First-principles data

Formula & Space group & Functional & C$_{abs}$/V of a small sphere in water (400–700 nm) [μm²/μm³] & C$_{abs}$/V of a small sphere in water (700–1350 nm) [μm²/μm³] \\
\hline
NiRu3As6P2 & P2/m & DFT (r2SCAN) & 6.5 & 3.0 \\
Cu2SbTe2 & P63/mmc & r2SCAN+rVV10 & 15 & 3.2 \\
GaSSb & Cmc2$_1$ & r2SCAN+rVV10 & 34 & 3.2 \\
SrZn$_2$ & Imma & DFT (r2SCAN) & 21 & 6.3 \\